r2SCAN predicts that Li₃CaLuSiN₄ in C2/m has a formation energy per atom of -1.20 eV per atom.

r2SCAN gives CsSrHf₆N₉ (cesium strontium hafnium nitride) in P312 a formation energy per atom of -1.66 eV per atom.

r2SCAN gives Hf₃Ti₃C₂N₃ in P1 a formation energy per atom of -1.51 eV per atom.

r2SCAN gives SrScSb (strontium scandium antimonide) in I4/mmm a formation energy per atom of -0.98 eV per atom.